Simulation summary

compound & case & method & remark & result \\
\hline
α-cristobalite SiO2(101) slab terminated with NH2 at 4.9 groups/nm² & reaction NH2* + BuSH → SBu* + NH3 (BuSH = butanethiol), 1.63 nm² supercell, gas pressure 10 Pa & transition-state theory on r2SCAN+rVV10 & this method missed its lab check on sticking probabilities; a higher saddle may lie on the way; the slab has a lower form; the surface is metastable, as it has a lower form & Arrhenius activation energy of the reaction from the adsorbed state (250 °C) 1.03 eV; log10 of the prefactor of the reaction from the adsorbed state in s⁻¹ (250 °C) 10.8; log10 of the rate constant of the reaction from the adsorbed state in s⁻¹ (250 °C) 0.8; log10 of the reverse rate constant in s⁻¹ (250 °C) 10.7; log10 of the reaction probability per collision (250 °C) -11.0 \\
β-Si3N4(0001) with 6.0 OH and 6.0 NH per nm² & reaction O-H* + Hf(NO3)4 → O-Hf(NO3)3* + HNO3, 1.50 nm² cell, gas at 10 Pa & transition-state theory on ωB97M-V//r2SCAN+rVV10 & r2SCAN+rVV10 missed its lab check on sticking probabilities; includes a surface proton's move; the slab has a lower form & Arrhenius activation energy of the reaction from the adsorbed state (250 °C) 1.05 eV; log10 of the rate constant of the reaction from the adsorbed state in s⁻¹ (250 °C) 2.0 \\